DFT results

According to r2SCAN + SOC, NbVNi in No. 74 has a Nb orbital magnetic moment (spin quantization axis along b) of 0.005 μ_B.

According to r2SCAN+U+rVV10 shifted to the HSE06 gap, Ti3PoCl7 in No. 156 has a long-wavelength refractive index of 2.16, an ion-clamped dielectric constant of 4.65, an index of refraction n for 589 nm light of 2.48, an optical anisotropy Δn in the long-wavelength limit of 0.126, a Δn(589 nm) of 0.402 and a lowest photon energy with direct absorption coefficient α_dir ≥ 1 μm⁻¹ of 2.25 eV.

According to hybrid DFT (HSE06), the (V_O–V_O) defect complex in θ-Al2O3 has a metastable ε(+/2+) − Ev of 3.42 eV, a metastable Ec − ε(+/2+) of 3.15 eV, a metastable ε(0/+) − Ev of 3.42 eV and a metastable Ec − ε(0/+) of 3.15 eV.

According to r2SCAN + SOC, FeCo5 in No. 65 has an anisotropy constant K of 0.084 MJ/m³, a magnetic anisotropy ΔE of 0.0058 meV per magnetic atom, a μ₀H_K of 0.097 T, a magnetic hardness parameter κ of 0.15 and an upper bound on (BH)_max of 160 kJ/m³.

According to r2SCAN with HSE06 band edges, Na on Ba's site in BaCO3 in Pmmn (in the growth that favours it most) (remark: further charges may be stable) has an energy of defect formation with the Fermi level at the gap centre of -0.73 eV.

At the r2SCAN+rVV10 with HSE06 band edges level, P21/m TaSe3(10-1) on R3m GeTe(11-20) (remark: this method failed a lab check: a barrier's change between two metals on one substrate) shows a hole injection barrier of -0.16 eV.

According to r2SCAN with HSE06 band edges, the point defect Pr_Ca in Ca4LaO(BO3)3 in No. 8 (site 4b at 0.13 0.32 0.34, in the growth that favours it most) (remark: further charges may be stable) has an energy of defect formation with the Fermi level at the gap centre of -0.64 eV.

At the DFT (r2SCAN) level, ordered Hf0.5Zr0.5Au2 in No. 123 shows a Vzz at the Hf nucleus of -3.28 ×10²¹ V/m², an absolute value of the nuclear quadrupole coupling constant of hafnium of 267 MHz, a Hf NQR frequency ν_NQR (highest line) of 57.2 MHz and a Vzz at the Zr nucleus of -0.27 ×10²¹ V/m².

At the r2SCAN+rVV10 level, AuSn3Te4 in No. 160 shows a Vzz at the Au nucleus of -4.83 ×10²¹ V/m², an EFG asymmetry parameter η at the Au site of 0.00, an absolute value of the nuclear quadrupole coupling constant of gold of 63.8 MHz and an Au NQR frequency ν_NQR (highest line) of 31.9 MHz.

At the DFT (r2SCAN) level, PdSbO4 in No. 109 shows a spin wave (SW) bandwidth WSW of 459 meV.

At the r2SCAN + SOC level, Zr2VMn3 in No. 166 shows an orbital contribution to the Zr magnetic moment with spins oriented along the c axis of -0.019 μ_B, an orbital contribution to the Mn magnetic moment with spins oriented along the c axis of 0.003 μ_B, an orbital moment μL of Zr for spins parallel to the a axis of -0.023 μ_B and an orbital moment μL of Mn for spins parallel to the a axis of 0.004 μ_B.

At the DFT (r2SCAN) level, Ca8Pd2Pt in No. 8 shows a Vzz at the Pt nucleus of 6.40 ×10²¹ V/m² and an EFG asymmetry parameter η at the Pt site of 0.43.